KFe(SO5)(SO4) (P2_1/m, monoclinic)
functional: r2SCAN+U
V/N: 14.1 Å^3/atom

Y2Au4ZnIn (P4/mmm, tetragonal)
functional: r²SCAN
V/N: 20.3 Å^3/atom

Y2CoZn (P4/mmm, tetragonal)
functional: r²SCAN
V/N: 21.2 Å^3/atom

RbLiGe (C2/m, monoclinic)
functional: r2SCAN+rVV10
V/N: 35.3 Å^3/atom

DyCr2Ge2 (I4/mmm, tetragonal)
functional: r²SCAN
V/N: 17.9 Å^3/atom

AgCo2Te4 (Fd-3m, cubic)
functional: r²SCAN
V/N: 23.5 Å^3/atom

WNiRh6 (C2/m, monoclinic)
functional: r²SCAN
V/N: 13.6 Å^3/atom

MgMnO3 (Pnma, orthorhombic)
functional: r2SCAN+U
V/N: 9.1 Å^3/atom

Ba2Au3Ga (Pmm2, orthorhombic)
functional: r²SCAN
V/N: 28.2 Å^3/atom

K2YbMgAs2 (P-4m2, tetragonal)
functional: r2SCAN+rVV10
V/N: 29.1 Å^3/atom

half-Heusler MgPdSb
functional: r²SCAN
V/N: 20.8 Å^3/atom

Mg2TaIr3 (Cmmm)
functional: r²SCAN
V/N: 15.2 Å^3/atom